Simulation summary

Task: estimate the ωB97X-D3(BJ) result for the gas-phase oxidative addition Cu(acac) + SiH2Cl2 → CuH(SiHCl2)(acac) (acac: acetylacetonate).
Answer: atomic charge of Cu in the first reactant from Hirshfeld population analysis 0.41 e, length of the silicon–hydrogen bond that reacts in the second reactant 1.47 Å, Mayer bond order (MBO) of the reactive Si–H bond in the second reactant 0.94 and silicon partial charge in reactant 2 (Hirshfeld scheme) 0.35 e